Calculated properties

Compound & Symmetry & System & Functional & Remark & Result \\
\hline
ordered SnS0.5Se1.5 & Cm, No. 8 & isolated sheet, layer count 2 & PBEsol+D3 & doubtful & electron affinity (EA) 5.28 eV \\
Al4Cu3Pt & Im-3m, No. 229 & - & rVV10 & - & E_f -0.36 eV per atom \\